DFT results

formula	space group	measured	method	density [g/cm³]	energy above competing phases [meV/atom]	states at Fermi level [per eV per atom]
tetragonal RuO2 (ruthenium(IV) oxide)	#136	density = 6.97 g/cm³ (tetragonal, relative density)	PBEsol	7.17	-193	0.57